First-principles data

Calculations on a neutral O vacancy (VO) (next to 1 Ca, 1 Mn and 1 W) in double perovskite Ca2MnWO6 (supercell size: 40 atoms) with DFT-r2SCAN (remark: not the ground state) yield an average outward relaxation of the first-neighbor shell around the defect of 0.030 angstrom and a max. displacement of host atoms of 0.207 angstrom.